Compound & System & Theory & Remark & Infrared intensity (per cell, field normal to the surface) [km/mol] \\
\hline
amorphous SiO2 with 4.1 Si-CH3 per nm² & band of the antisymmetric C-H stretch of CH3 bonded to Si (11 modes per cell), 1.5 nm² cell & r²SCAN+rVV10 & not checked against measurements; one small patch, and a learned potential made the glass & 9.2 \\
Ge(100)-(2×1), with one OH and one H on each dimer, and every OH on the same side of the row & band of the Ge-O stretch of OH bonded to Ge (one mode per cell) at the reacting site before the step O-H* + MoO2Cl2 → O-MoO2Cl* + HCl, 1.3 nm² cell & r²SCAN+rVV10 & not checked against measurements; this method's intensities are noisy on Si and Ge, and weak ones by twofold or more & 32 \\
hydroxylated monoclinic HfO$_2$($\bar{1}$11) with terminal and bridging OH densities of 2.3 and 2.3 nm⁻² respectively & band of the Zn-O stretch of O bonded to two Hf and Zn (mixed with the motion of the slab's own bonds; 2 modes per cell) at the reacting site after the step O-H* + ZnEt2 → O-ZnEt* + C2H6, 1.3 nm² cell & DFT-PBEsol & not checked against measurements; the product may have lower forms; less sure, as it couples to atoms that were held & 66 \\
β-Si$_3$N$_4$(0001) surface terminated with 6.0 NH$_2$ and 6.0 NH per nm² & band of the rock of CH3 bonded to N (the 2nd highest in wavenumber of 4 such; one mode per cell) at the reacting site after the step N-H* + SiMe2(NMe2)2 → N-SiMe2(NMe2)* + HNMe2, 1.5 nm² cell & rev-vdW-DF2 & not checked against measurements; the product may have lower forms & 1.4 \\